Calculated properties

Compound; Space group; Method; Result
ordered Sb2Se2.25S0.75; P-1, triclinic; r²SCAN+rVV10; "average QTAIM atomic volume of Sb 23.6 Å^3; average QTAIM atomic volume of Se 30.4 Å^3; average QTAIM atomic volume of S 27.2 Å^3"
intermetallic LaScAl2; P4/mmm, tetragonal; r2SCAN meta-GGA; "average QTAIM atomic volume of La 25.0 Å^3; average QTAIM atomic volume of Sc 13.0 Å^3; average QTAIM atomic volume of Al 27.5 Å^3"
cubic antimony trioxide; -; r²SCAN+rVV10; "average QTAIM atomic volume of Sb 21.7 Å^3; average QTAIM atomic volume of O 14.0 Å^3"
barium bismuth oxide BaBi2O6; P-31m, trigonal; r2SCAN meta-GGA; "average QTAIM atomic volume of Ba 26.6 Å^3; average QTAIM atomic volume of Bi 12.9 Å^3; average QTAIM atomic volume of O 17.4 Å^3"
TiCo2Zn; P4/mmm; r2SCAN meta-GGA; "average QTAIM atomic volume of Ti 9.3 Å^3; average QTAIM atomic volume of Co 14.1 Å^3; average QTAIM atomic volume of Zn 12.2 Å^3"
intermetallic Pd5CuBi2; Pmma, orthorhombic; r2SCAN meta-GGA; "average QTAIM atomic volume of Pd 17.0 Å^3; average QTAIM atomic volume of Cu 12.9 Å^3; average QTAIM atomic volume of Bi 19.4 Å^3"
O8 P2 Sr1 Ti1; C2/c, monoclinic; r2SCAN meta-GGA; "average QTAIM atomic volume of Sr 17.7 Å^3; average QTAIM atomic volume of Ti 6.7 Å^3; average QTAIM atomic volume of P 2.8 Å^3; average QTAIM atomic volume of O 15.6 Å^3"
spinel mercury chromite; -; r²SCAN+U; "average QTAIM atomic volume of Hg 19.7 Å^3; average QTAIM atomic volume of Cr 8.1 Å^3; average QTAIM atomic volume of O 11.6 Å^3"
lanthanum actinium thorium antimonide LaAcTh2Sb4; P2/m, monoclinic; r²SCAN+rVV10; "average QTAIM atomic volume of La 25.0 Å^3; average QTAIM atomic volume of Ac 27.6 Å^3; average QTAIM atomic volume of Th 25.9 Å^3; average QTAIM atomic volume of Sb 42.3 Å^3"
Cl1 Mn1 O3 Sr2; P4/nmm, tetragonal; r²SCAN+U; "average QTAIM atomic volume of Sr 16.4 Å^3; average QTAIM atomic volume of Mn 8.3 Å^3; average QTAIM atomic volume of O 13.8 Å^3; average QTAIM atomic volume of Cl 27.7 Å^3"
BaFe2P2; I4/mmm; r2SCAN meta-GGA; "average QTAIM atomic volume of Ba 25.5 Å^3; average QTAIM atomic volume of Fe 12.1 Å^3; average QTAIM atomic volume of P 23.4 Å^3"
intermetallic La3Rh4Zn7; C2/m, monoclinic; r2SCAN meta-GGA; "average QTAIM atomic volume of La 21.2 Å^3; average QTAIM atomic volume of Rh 21.8 Å^3; average QTAIM atomic volume of Zn 15.6 Å^3"
Ir1 S4 Sb1; C2/m, monoclinic; r²SCAN+rVV10; "average QTAIM atomic volume of Ir 15.6 Å^3; average QTAIM atomic volume of Sb 15.7 Å^3; average QTAIM atomic volume of S 23.4 Å^3"
vanadium aluminum nitride V3AlN; Cmcm, orthorhombic; r2SCAN meta-GGA; "average QTAIM atomic volume of V 11.5 Å^3; average QTAIM atomic volume of Al 15.7 Å^3; average QTAIM atomic volume of N 9.6 Å^3"
CuZrNS; R-3m; r2SCAN meta-GGA; "average QTAIM atomic volume of Cu 11.7 Å^3; average QTAIM atomic volume of Zr 11.5 Å^3; average QTAIM atomic volume of N 13.5 Å^3; average QTAIM atomic volume of S 20.2 Å^3"
lanthanum cobalt gallium germanide La3CoGa3Ge2; P-62m, hexagonal; r2SCAN meta-GGA; "average QTAIM atomic volume of La 22.5 Å^3; average QTAIM atomic volume of Co 16.9 Å^3; average QTAIM atomic volume of Ga 20.3 Å^3; average QTAIM atomic volume of Ge 26.9 Å^3"
Sr4GeSe5; I4; r²SCAN+rVV10; "average QTAIM atomic volume of Sr 19.4 Å^3; average QTAIM atomic volume of Ge 21.6 Å^3; average QTAIM atomic volume of Se 38.7 Å^3"
B3 Ca8 N8; C2/m, monoclinic; r2SCAN meta-GGA; "average QTAIM atomic volume of Ca 13.8 Å^3; average QTAIM atomic volume of B 3.6 Å^3; average QTAIM atomic volume of N 18.9 Å^3"
cesium palladium uranium sulfide Cs2Pd4U6S17; P4/mnc, tetragonal; r2SCAN meta-GGA; "average QTAIM atomic volume of Cs 35.6 Å^3; average QTAIM atomic volume of Pd 18.9 Å^3; average QTAIM atomic volume of U 18.9 Å^3; average QTAIM atomic volume of S 26.0 Å^3"
barium manganese zirconium sulfide Ba2MnZrS5; Cmc21, orthorhombic; r²SCAN+rVV10; "average QTAIM atomic volume of Ba 25.6 Å^3; average QTAIM atomic volume of Mn 13.5 Å^3; average QTAIM atomic volume of Zr 12.9 Å^3; average QTAIM atomic volume of S 29.5 Å^3"
ordered GeBr1.5Cl0.5; C2/m, monoclinic; r²SCAN+rVV10; "average QTAIM atomic volume of Ge 18.8 Å^3; average QTAIM atomic volume of Br 36.1 Å^3; average QTAIM atomic volume of Cl 29.1 Å^3"
C7H5Cl2N3; P-1, triclinic; r²SCAN+rVV10; "average QTAIM atomic volume of C 9.4 Å^3; average QTAIM atomic volume of H 5.1 Å^3; average QTAIM atomic volume of N 14.1 Å^3; average QTAIM atomic volume of Cl 29.8 Å^3"
lanthanum nickel silver silicide LaNiAgSi2; P4/nmm, tetragonal; r2SCAN meta-GGA; "average QTAIM atomic volume of La 20.4 Å^3; average QTAIM atomic volume of Ni 14.9 Å^3; average QTAIM atomic volume of Ag 19.1 Å^3; average QTAIM atomic volume of Si 17.2 Å^3"
intermetallic Y3Sc; P-6m2, hexagonal; r2SCAN meta-GGA; "average QTAIM atomic volume of Y 31.3 Å^3; average QTAIM atomic volume of Sc 26.2 Å^3"
zirconium carbide Zr4C3; C2/m, monoclinic; r2SCAN meta-GGA; "average QTAIM atomic volume of Zr 14.7 Å^3; average QTAIM atomic volume of C 15.1 Å^3"
NbV2Ir; P42/mmc; r2SCAN meta-GGA; "average QTAIM atomic volume of Nb 13.6 Å^3; average QTAIM atomic volume of V 11.1 Å^3; average QTAIM atomic volume of Ir 23.2 Å^3"
intermetallic La4PdAg; P4/mcc, tetragonal; r2SCAN meta-GGA; "average QTAIM atomic volume of La 31.3 Å^3; average QTAIM atomic volume of Pd 28.1 Å^3; average QTAIM atomic volume of Ag 30.1 Å^3"
C1 Fe2 P1 Zr1; Cmcm, orthorhombic; r2SCAN meta-GGA; "average QTAIM atomic volume of Zr 12.4 Å^3; average QTAIM atomic volume of Fe 10.3 Å^3; average QTAIM atomic volume of C 11.9 Å^3; average QTAIM atomic volume of P 15.7 Å^3"
rubidium gadolinium copper selenide RbGd2CuSe4; Cmcm, orthorhombic; r²SCAN+rVV10; "average QTAIM atomic volume of Rb 25.8 Å^3; average QTAIM atomic volume of Gd 17.5 Å^3; average QTAIM atomic volume of Cu 14.7 Å^3; average QTAIM atomic volume of Se 34.0 Å^3"
potassium iron iridium phosphide KFeIrP2; I-4m2, tetragonal; r2SCAN meta-GGA; "average QTAIM atomic volume of K 20.3 Å^3; average QTAIM atomic volume of Fe 11.6 Å^3; average QTAIM atomic volume of Ir 20.7 Å^3; average QTAIM atomic volume of P 23.0 Å^3"
cadmium beryllium sulfide Cd4BeS5; I-4, tetragonal; r2SCAN meta-GGA; "average QTAIM atomic volume of Cd 20.2 Å^3; average QTAIM atomic volume of Be 2.1 Å^3; average QTAIM atomic volume of S 28.7 Å^3"
CsRb2InBi2; Ibam; r²SCAN+rVV10; "average QTAIM atomic volume of Cs 44.1 Å^3; average QTAIM atomic volume of Rb 34.8 Å^3; average QTAIM atomic volume of In 27.8 Å^3; average QTAIM atomic volume of Bi 63.6 Å^3"